Calculated properties

RuLa2Ba4SbO12 in C2/m, no. 12 by r2SCAN -> hole mass (along b) 1.6 m_e
NbS2Cl2 in C2/m, no. 12 by r2SCAN+rVV10 -> hole mass (at 31° from the normal to the ab plane) 1.0 m_e, hole mass (along b) 5.6 m_e, hole mass (at 31° from a) 11 m_e
HfS2O8 in Pnma, no. 62 by r2SCAN -> hole mass (along b) 4.3 m_e, hole mass (along a) 12 m_e, hole mass (along c) 18 m_e
CaRb2I2Br2 in I4/mmm, no. 139 by r2SCAN+rVV10 -> hole mass (in the ab plane) 3.4 m_e, hole mass (along c) 1.6 m_e